Calculated properties

[PET-OMat-S (machine-learned potential)] HgZn₂SeTe₂ [P3m1, no. 156]: volume = 30.0 Å³ per atom
[DFT-PBEsol] Ba₂In₅Al₃ [P-4m2, no. 115], +0.75% biaxial strain in the (001) plane: computed band gap = 0.00 eV
[DFT-PBEsol] TiRh [P4/mmm], -3% uniaxial strain along [001]: mean Fermi velocity = 3.392 10⁵ m/s, uniaxial stress, positive in tension = -2.967 GPa
[DFT-PBEsol] La₆In₂SnGe [F222, no. 22] (remark: without LO-TO splitting): highest zone-center phonon frequency = 161 cm⁻¹
[DFT-HSE06] Y2Ga4ScAlN8 [Amm2], -3% uniaxial strain along [001], other dimensions held: onset of strong absorption (10 per μm) = 4.292 eV, reflectance at 589 nm = 16.57 %, refractive index at 589 nm = 2.373, extinction coefficient at 589 nm = 0.000, refractive index at 193 nm = 2.815, extinction coefficient at 193 nm = 1.464
[DFT-r2SCAN] CaRuCuSi2 [I-4m2], -0.5% biaxial strain in the (001) plane: lattice constant a = 3.997 Å, lattice constant c = 10.16 Å, density = 5.337 g/cm³, mean distance to the nearest neighbour = 2.520 Å, shortest distance from Ru to its first shell of neighbours = 2.377 Å, longest distance from Ru to its first shell of neighbours = 2.377 Å
[rev-vdW-DF2] Zr₃S₂Se₂Te₂ [P-3m1, no. 164], +2% biaxial strain in the (0001) plane, other dimensions held: computed band gap = 0.00 eV
[DFT-PBEsol] Fe₄Co₄SiGe₃ [Cm, no. 8]: density of states within about 0.4 eV of the Fermi level = 1.038 states/eV per atom, spin polarisation near the Fermi level = -43.58 %, largest spin moment on one atom = 2.122 μB, energy relative to the Pm order = -1.230 meV/atom